Calculated properties

Crystal & System & Functional & Remark & Anharmonic wavenumber (Morse estimate) [cm-1] \\
\hline
α-cristobalite SiO2(101) with 4.9 single silanols per nm² & band of the O-H stretch of weakly hydrogen-bonded OH bonded to Si (the lower in wavenumber of 2 such; 2 modes per cell) at the reacting site before the step O-HfCl3* + Me2NNH2 → O-HfCl2(NHNMe2)* + HCl (earlier: HfCl4 binds at O-H and loses Cl as HCl), 1.6 nm² cell & r2SCAN+rVV10 & such values missed their lab check in r2SCAN+rVV10; rough for a hydrogen-bonded group & 3516 \\
MgO(111) surface carrying 13.1 bridging OH groups per nm² & band of the O-H stretch of hydrogen-bonded OH bonded to three Mg (3 modes per cell) at the reacting site after the step O-H* + HfCl4 → O-HfCl3* + HCl, 0.9 nm² cell & r2SCAN+rVV10 & such values missed their lab check in r2SCAN+rVV10; the product may have lower forms; rough for a hydrogen-bonded group & 3506 \\